DFT results

diaspore (HAlO2) (Pnma); MS2 (remark: doubtful: it includes the strain energy of another functional's geometry); heat of formation: -2.44 eV atom⁻¹; vs measured: formation enthalpy -999.4 kJ/mol (diaspore, 298.15 K)
CdBi2 (I4_122); GGA-PBEsol (remark: doubtful); DOS within ~0.2 eV of EF: 0.124 states/eV per atom
ordered In0.2Ga0.2Al0.6P (Imm2); GGA-PBEsol; mh* (harmonic average over directions): 0.303 m_0
Cd3MnTe4 (Pmm2), +4.5% biaxial strain in the (001) plane, other dimensions held; LDA; magnetization M: 0.00 μB per atom
ordered Mg0.5Cd0.5Se0.5Te0.5 (Pmm2); HSE06; calculated minimum direct band gap: 2.092 eV
Sr3ZrSn2O9 (Cmmm), +2% biaxial strain in the (010) plane, other dimensions held; rigid-ion Morse (force field); strain energy per atom: 12.58 meV atom⁻¹; mean biaxial stress (tension positive): 6.950 GPa
alpha-ZrNBr, +0.8% biaxial strain in the (001) plane; PBE+D3(BJ) (remark: doubtful); effective mass of electrons: 0.45 m_0
AgY2Ge2 (P4/mbm); PET-OMat-S (machine-learned potential) (remark: without LO-TO splitting); highest optical phonon frequency at Γ: 231 1/cm